First-principles data

Compound & System & Theory & Remark & Ru 3d5/2 chemical shift referenced to the substrate's own Ru 3d5/2 line [eV] \\
\hline
clean (110) surface of RuAl & surface Ru atom (bonded to H, 6 Al and 4 Ru; level with the adsorbate-free surface's top heavy atom) beside intact adsorbed HfCp(NMe2)3, at a coverage of 1.00/nm² & RPBE ΔSCF on r²SCAN+rVV10 geometries & its lab check passed, but had no case like this; partly dissociated, with a bond stretched by over 18%; at best metastable, as a reacted form is lower & -0.15 \\